At the HSE06 level, LiCoC2O6 (R-3) shows an energy of formation of -1.55 eV/atom.
According to r2SCAN, tetragonal Hf$_6$RuRh (I4/mmm) has an energy of formation of -0.40 eV/atom.
According to PBEsol, hexagonal La$_3$CoGa$_5$ (P$\bar{6}$2m) has an energy of formation of -0.56 eV/atom.
According to vdW-DF3-opt1, monoclinic LiCdI$_3$ (C2/m) (remark: doubtful: it includes the strain energy of another functional's geometry) has an energy of formation of -1.09 eV/atom.
According to r2SCAN, tetragonal Ba$_3$LaTa$_4$Ir$_4$ (I4mm) has an energy of formation of -0.41 eV/atom.
According to PET-MAD-S 1.6 (machine-learned potential), tetragonal HfZrNb$_2$Ga$_2$ (P4/nmm) has an energy of formation of -0.47 eV/atom.
At the r2SCAN level, orthorhombic HfSn$_2$SiO$_8$ (Pmmm) shows an energy of formation of -2.48 eV/atom.
At the TPSS level, rhombohedral ScGe$_3$S$_6$H$_3$ (R3m) (remark: doubtful: it includes the strain energy of another functional's geometry) shows an energy of formation of -0.24 eV/atom.
At the BEEF-vdW level, tetragonal GeSn$_4$S$_2$Te$_3$ (I4/mmm) (remark: doubtful: it includes the strain energy of another functional's geometry) shows an energy of formation of -0.24 eV/atom.
At the rVV10 level, triclinic C$_{12}$H$_{12}$Cl$_4$CuN$_2$ (P$\bar{1}$) shows an energy of formation of -0.26 eV/atom.
According to OFR2, Ba2ScBiSn2O9 (Cmmm) (remark: doubtful: it includes the strain energy of another functional's geometry) has an energy of formation of -2.30 eV/atom.
At the PBEsol level, trigonal Hf$_5$Mo$_4$ (P$\bar{3}$m1) shows an energy of formation of -0.03 eV/atom.
According to RPA@PBEsol, CaCo5 (P6/mmm) (remark: doubtful: it includes the strain energy of another functional's geometry) has an energy of formation of 0.07 eV/atom.
According to rVV10, triclinic C$_{42}$H$_{24}$N$_{16}$Te$_2$ (P$\bar{1}$) has an energy of formation of 0.11 eV/atom.
At the LDA level, Sn4ZnSeTe4 (R3m) (remark: doubtful: it includes the strain energy of another functional's geometry) shows an energy of formation of -0.28 eV/atom.
According to rVV10, InSb3STe5 (Cm) has an energy of formation of -0.18 eV/atom.
According to MACE-MPA-0 (machine-learned potential), tetragonal Hf$_5$N$_4$ (I4/m) has an energy of formation of -1.65 eV/atom.
At the r2SCAN level, rhombohedral Li$_3$AsS$_3$Te (R3m) shows an energy of formation of -0.85 eV/atom.
According to OFR2, cubic Mn$_2$O$_3$ (Ia$\bar{3}$) has an energy of formation of -1.84 eV/atom. In the lab, it shows a formation enthalpy of -1.988 eV/atom (bixbyite, 298 K).
According to PET-OMat-S (machine-learned potential), monoclinic BaWAs$_3$ (C2/m) has an energy of formation of -0.24 eV/atom.
According to MACE-MPA-0 (machine-learned potential), Ti2ZrSeTe5 (P3m1) (remark: doubtful: it includes the strain energy of another functional's geometry) has an energy of formation of -0.84 eV/atom.
At the RPA@r2SCAN level, ZrTiSe2Te2 (P-3m1) shows an energy of formation of -1.13 eV/atom.
According to BEEF-vdW, Sr2Zn3Al5 (P-4m2) has an energy of formation of -0.24 eV/atom.
At the MACE-MPA-0 (machine-learned potential) level, tetragonal Ta$_2$MnFeIr$_2$Al$_2$ (P$\bar{4}$m2) shows an energy of formation of -0.59 eV/atom.